Calculated properties

monoclinic ordered BeSnAs1.5P0.5 [#5] by DFT-r2SCAN -> incompressibility 71 GPa
triclinic NbNiO3 [#2] by r2SCAN+U -> incompressibility 190 GPa
HfTi2Ge [Cmcm] by DFT-r2SCAN -> incompressibility 130 GPa
monoclinic AsSe2 [#5] by r2SCAN+rVV10 -> incompressibility 19 GPa
Ti4Ni3 [R-3] by DFT-r2SCAN -> incompressibility 152 GPa
cubic PdLi2Ge [#216] by r2SCAN+rVV10 -> incompressibility 85 GPa
trigonal SnCu2BaS4 [#152] by r2SCAN+rVV10 -> incompressibility 62 GPa
monoclinic PdCuF4 [#12] by DFT-r2SCAN -> incompressibility 93 GPa